Simulation summary

HSE06+BSE run on zircon-type VLuO4, +1% uniaxial deformation along [110] (remark: doubtful) finished: electron–hole binding energy of the lowest direct excitonic state = 1.062 eV, refractive index at 589 nm including excitonic effects = 2.197
HSE06 run on WIrCoCu (F-43m) finished: calculated electronic band gap = 0.00 eV
r2SCAN run on AlWO4 (#47) finished: density of states within about 0.4 eV of the Fermi energy = 0.191 states/eV per atom, energy relative to the P21/c ordering = 104.4 meV per atom
GAM run on SnCd2Pb2S5 (#107), +1% equibiaxial strain in (110) finished: calculated electronic band gap = 0.41 eV